compound	symmetry	system	theory	remark	result
Be2SnGeAs4	I-4	-	r2SCAN	-	mean linear thermal expansivity at 1000 K 7.9 10⁻⁶/K; mean linear thermal expansivity at 1300 K 8.0 10⁻⁶/K
Ba3Mg3In8	Immm	-	r2SCAN	-	intrinsic resistivity at 300 K 39.0 μΩ cm
BaAg2SiTe2Se2	C2	electrons	r²SCAN with spin–orbit coupling	The undoped crystal's own electrons and holes change the coefficient by 10 μV/K or more up to 10¹⁸ per cm³ at 600 K and up to 10¹⁹ at 900 K, and the second set's often at heavier doping and lower temperature too. Those values hang on the gap, and on giving electrons and holes the same relaxation time. r2SCAN usually makes a gap too narrow. HSE06 gives these bands a gap of 0.93 eV	(S²σ/τ)_max at T = 300 K 4.6 ×10¹⁰ W/(m K² s); (S²σ/τ)_max at T = 600 K 14 ×10¹⁰ W/(m K² s); (S²σ/τ)_max at T = 900 K 22 ×10¹⁰ W/(m K² s)
In(SeO3)F	P-1	-	r2SCAN	-	average vibrational frequency of the indium atoms 170 cm⁻¹; average vibrational frequency of the selenium atoms 257 cm⁻¹; average vibrational frequency of the oxygen atoms 437 cm⁻¹; average vibrational frequency of the fluorine atoms 258 cm⁻¹
La3TiP5	P63/mcm	p-type carriers	r²SCAN with spin–orbit coupling	The undoped crystal's own electrons and holes change the coefficient by 10 μV/K or more up to 10²¹ per cm³ at 300 K, up to 10²¹ at 600 K and up to 10²¹ at 900 K, and the second set's often at heavier doping and lower temperature too. Those values hang on the overlap, and on giving electrons and holes the same relaxation time. r2SCAN can close a real gap. HSE06 gives these bands no gap	(S²σ/τ)_max at T = 300 K 3.3 ×10¹⁰ W/(m K² s); (S²σ/τ)_max at T = 600 K 8.4 ×10¹⁰ W/(m K² s); (S²σ/τ)_max at T = 900 K 14 ×10¹⁰ W/(m K² s)
LaPdSbO6	P312	n-type conduction	r²SCAN with spin–orbit coupling	-	Seebeck coefficient α for a doping density of 1e+18/cm³ at 300 K -667 μV K⁻¹; Seebeck coefficient α for a doping density of 1e+19/cm³ at 300 K -470 μV K⁻¹; Seebeck coefficient α for a doping density of 1e+20/cm³ at 300 K -278 μV K⁻¹; Seebeck coefficient α for a doping density of 1e+21/cm³ at 300 K -121 μV K⁻¹
NbPd2	Immm	Pd 3d core level, reference: palladium, in space group 225	r2SCAN	-	core-level binding energy referenced to the Fermi level 336.38 eV; core-level binding energy shift 1.30 eV; initial-state CLS 0.80 eV; relaxation contribution to the binding energy shift 0.50 eV
Ca2La3Sb3O14	R-3m	at T = 600 K	r2SCAN	-	κ_L ∥ a (within one 100 nm grain) 1.7 W/mK; b-axis lattice thermal conductivity of a single 100 nm grain 1.7 W/mK; lattice thermal conductivity along the c axis within a single 100 nm grain 1.5 W/mK
NaAlO2	P41212	at 300 K	r2SCAN	-	κ_L ∥ a (within one 100 nm grain) 2.9 W/mK; b-axis lattice thermal conductivity of a single 100 nm grain 2.9 W/mK; lattice thermal conductivity along the c axis within a single 100 nm grain 4.6 W/mK
BiScO4	Cmmm	-	r2SCAN	-	root-mean-square displacement of Bi along one axis at 0 K 0.027 Å; root-mean-square displacement of Sc along one axis at 0 K 0.041 Å; root-mean-square displacement of O along one axis at 0 K 0.057 Å
AgPtRhO4	Imma	at T = 600 K	r2SCAN	-	κ_L ∥ a (within one 100 nm grain) 2.9 W/mK; b-axis lattice thermal conductivity of a single 100 nm grain 3.0 W/mK; lattice thermal conductivity along the c axis within a single 100 nm grain 2.5 W/mK
ScAuSi	P-6m2	-	r2SCAN	-	highest phonon frequency ω_max 379 cm⁻¹; ⟨ω_ph⟩ 194 cm⁻¹; Debye temperature Θ_D based on the mean phonon frequency ⟨ω⟩ 372 K; largest phonon band gap 45 cm⁻¹; zero-point vibrational energy (ZPVE) 36.0 meV atom⁻¹; specific isochoric heat capacity c_v at T = 298 K 0.254 kJ/(kg K)
Sr4GeTe5	I4	-	r²SCAN and r²SCAN+rVV10	-	high-frequency dielectric constant 6.74; ionic permittivity 24.8; RI 2.60; optical anisotropy Δn 0.138; optical reflectivity at photon energies below E_g 0.197; high-frequency polarizability α_∞ 55.7 Å³ per formula unit
SrHgGeSe4	Ama2	-	r2SCAN	signs depend on the cell's orientation	SHG coefficient d32 -28.2 pm/V; SHG coefficient d31 15.7 pm/V; SHG coefficient d33 14.1 pm/V
Cu2HgSnSe3S	Cm	n-type conduction	HSE06 with spin–orbit coupling	-	Seebeck coefficient α for a doping density of 1e+18/cm³ at 600 K -257 μV K⁻¹; Seebeck coefficient α for a doping density of 1e+19/cm³ at 600 K -115 μV K⁻¹
Sc2O2S	P63/mmc	at 300 K	r2SCAN	-	median heat-carrier MFP 19 nm; median v_g (heat carriers) 3.9 km/s; median τ_ph (heat carriers) 5.0 ps
SrFe2(SO3)4	P2/m	-	r²SCAN+U	-	root mean square displacement (RMSD) of Sr along the crystallographic a axis at 298 K 0.099 Å; r.m.s. amplitude of vibration of strontium parallel to the b axis at 298 K 0.105 Å; u_rms,∥c(Sr, 298 K) 0.098 Å; root mean square displacement (RMSD) of Fe along the crystallographic a axis at 298 K 0.092 Å; r.m.s. amplitude of vibration of iron parallel to the b axis at 298 K 0.074 Å; u_rms,∥c(Fe, 298 K) 0.098 Å
CoAuS2	R-3m	at 300 K	r2SCAN	-	κ_L ∥ a (within one 100 nm grain) 19 W/mK; b-axis lattice thermal conductivity of a single 100 nm grain 19 W/mK; lattice thermal conductivity along the c axis within a single 100 nm grain 11 W/mK
V5O12	C2	at T = 300 K	r²SCAN+U	-	frequency at 50% cumulative lattice thermal conductivity 63 cm⁻¹; frequency at 90% cumulative lattice thermal conductivity 667 cm⁻¹
Sr2LaPtO6	P21/c	-	r2SCAN	-	root-mean-square displacement of Sr along one axis at 298 K 0.098 Å; root-mean-square displacement of La along one axis at 298 K 0.076 Å; root-mean-square displacement of Pt along one axis at 298 K 0.059 Å; root-mean-square displacement of O along one axis at 298 K 0.102 Å
NpCl3 (neptunium trichloride)	P63/m	-	HSE06	-	high-frequency dielectric constant 3.90; RI 1.97; optical anisotropy Δn 0.053; optical reflectivity at photon energies below E_g 0.107; high-frequency polarizability α_∞ 11.8 Å³ per formula unit
half-Heusler MgNiSb	-	-	r2SCAN	-	vibrational Helmholtz energy A_vib at 50 K 33 meV atom⁻¹; vibrational Helmholtz energy A_vib at 100 K 30 meV atom⁻¹; vibrational Helmholtz energy A_vib at 200 K 13 meV atom⁻¹; vibrational Helmholtz energy A_vib at 298 K -15 meV atom⁻¹; vibrational Helmholtz energy A_vib at 600 K -143 meV atom⁻¹; vibrational Helmholtz energy A_vib at 1000 K -372 meV atom⁻¹
ZnAl4O7	C2/c	-	r2SCAN	-	E above hull 88 meV atom⁻¹; cohesive energy per atom 5.96 eV atom⁻¹; crystallographic density D_x 3.48 g/cm³
Ca4MgSi2N6	Fddd	-	r2SCAN	-	Fröhlich α (electrons) 1.93; electron-polaron binding energy E_b 98 meV; polaronic electron mass 0.60 m_0; hole Fröhlich coupling constant 4.08; binding energy of the hole polaron 217 meV; average LO phonon energy 49 meV